Computed values

According to AM05, Fe_Co (9-fold site) in ZnCo2Y6 (space group Immm) (1 in every 8 substituted) (remark: doubtful: it includes the strain energy of another functional's geometry) has a substitution energy E_sub of 1.00 eV.
At the SG4 level, the (001) facet of InI2 (indium diiodide) (space group Pnna) (5.5 Å thick film) shows a CBM depth below vacuum of 3.66 eV.
At the r2SCAN meta-GGA level, V_Ta (q = 0) in GaPt6Ta (space group P4/mmm) (32-atom simulation cell) shows an average outward breathing displacement of the defect's nearest neighbours of 0.006 Å and a max. displacement of host atoms of 0.102 Å.
At the MVS level, P_N (6-fold site) in MnMg3N3 (space group Cmcm) (1 in every 12 substituted) (remark: doubtful) shows a total magnetization of the cell of 0.500 μ_B and a largest atomic spin magnetic moment of 2.358 μ_B.
According to MACE-MPA-0 (machine-learned potential), the (100) facet of ZrScSi (space group P4/nmm) (4.0 Å thick film) has a surface formation energy of 1.27 J m⁻².
At the r²SCAN+SOC level, N_i (q = 0) in Al2Ag3Sr (space group Cmcm) (supercell size: 24 atoms, reference: pure elements) (remark: doubtful: it includes the strain energy of another functional's geometry) shows a formation enthalpy of -0.48 eV.
According to r2SCAN meta-GGA, Si_Al (site 5 of 7) in ordered Ga0.125Al0.875P0.875As0.125 (space group Cm) (doped with 7.14% silicon) has an a-axis length of 25.32 Å, a cell parameter along the b axis of 3.888 Å, a unit-cell parameter c of 6.727 Å, a mean dopant-site bond length (CN = 4) of 2.315 Å and a volumetric strain based on volume per atom of -0.879 %.
According to BEEF-vdW, the (001) facet of HfAs (space group Cmcm) (4.4 Å thick film) has a DOS near E_F (about ±0.2 eV) of 0.637 states/eV per atom.